Computed values

crystal	space group	theory	ΔEf [eV/atom]
tetragonal CoFeAs2O8	P-4	r²SCAN+U	-1.4